Simulation summary

crystal, symmetry, system, theory, remark, result
AlBNP, P3m1, under biaxial strain of -2% in the (0001) plane, PET-OMat-S (machine-learned potential), -, energy relative to the unstrained structure 12.03 meV per atom; mean in-plane stress σ∥ (positive = tensile) -8.435 GPa
CoWP, Pnma, under +4.5% shear between [100] and [010], GGA-PBE, -, energy relative to the unstrained structure 11.19 meV per atom; shear stress τ 6.385 GPa
beta-silicon nitride, -, "+2.25% biaxial strain in (11-20), no Poisson relaxation", MACE-MPA-0 (machine-learned potential), -, energy relative to the unstrained structure 18.01 meV per atom; mean in-plane stress σ∥ (positive = tensile) 11.46 GPa
wurtzite indium nitride, -, -0.75% uniaxial strain parallel to [1-100], LAK, -, energy relative to the unstrained structure 0.489 meV per atom; uniaxial stress (tension positive) -1.179 GPa
BaAlSiH, P3m1, under biaxial strain of -2.4% in the (0001) plane, HSE, doubtful: it includes the strain energy of another functional's geometry, energy relative to the unstrained structure 17.11 meV per atom
ordered In₀.₁₂₅Ga₀.₈₇₅P, P3m1, "+3% biaxial strain in (0001), no Poisson relaxation", PET-OMat-S (machine-learned potential), -, energy relative to the unstrained structure 20.48 meV per atom; mean in-plane stress σ∥ (positive = tensile) 4.716 GPa
gamma-germanium nitride, -, +2% uniaxial strain parallel to [110], GGA-PBE, -, energy relative to the unstrained structure 4.657 meV per atom; uniaxial stress (tension positive) 7.620 GPa
Pt₃NiAl₄, R3, under biaxial strain of +1% in the (0001) plane, PET-OMAD-S (machine-learned potential), -, energy relative to the unstrained structure 2.368 meV per atom; mean in-plane stress σ∥ (positive = tensile) 2.695 GPa
CoNi₄Si₁₀, R-3m, -2.25% uniaxial strain parallel to [0001], GFN1-xTB (tight binding), -, energy relative to the unstrained structure 1.972 meV per atom; uniaxial stress (tension positive) -1.997 GPa
ordered Ge₀.₇₅Si₀.₂₅, P-3m1, +1.6% uniaxial strain parallel to [0001], RPBE, -, energy relative to the unstrained structure 2.453 meV per atom; uniaxial stress (tension positive) 2.043 GPa
HfSSe, P2/m, under biaxial strain of -1.5% in the (100) plane, rev-vdW-DF2, -, energy relative to the unstrained structure 5.377 meV per atom; mean in-plane stress σ∥ (positive = tensile) -2.486 GPa
rock-salt lanthanum arsenide, Fm-3m, under biaxial strain of +1.5% in the (001) plane, SevenNet-l3i5 (machine-learned potential), -, energy relative to the unstrained structure 6.151 meV per atom; mean in-plane stress σ∥ (positive = tensile) 2.146 GPa
ordered Mg₀.₅Zn₀.₅O, P3m1, under biaxial strain of +3% in the (0001) plane, rigid-ion Morse (force field), doubtful: it relaxed to a cell whose proportions differ from the given one's by over 8%, energy relative to the unstrained structure -4.791 meV per atom; mean in-plane stress σ∥ (positive = tensile) -11.06 GPa
ordered Mg₀.₅Zn₀.₅HfO₃, R3, "+1% biaxial strain in (11-20), no Poisson relaxation", PET-OMat-S+D3(BJ) (machine-learned potential), -, energy relative to the unstrained structure 2.769 meV per atom; mean in-plane stress σ∥ (positive = tensile) 3.717 GPa
rock-salt SnSe, Fm-3m, +1.2% biaxial strain in the (110) plane, GGA-PBE, -, energy relative to the unstrained structure 2.251 meV per atom; mean in-plane stress σ∥ (positive = tensile) 1.080 GPa
8H-zinc sulfide, P6₃mc, -1% uniaxial strain parallel to [0001], GGA-PBE, -, energy relative to the unstrained structure 0.766 meV per atom; uniaxial stress (tension positive) -1.125 GPa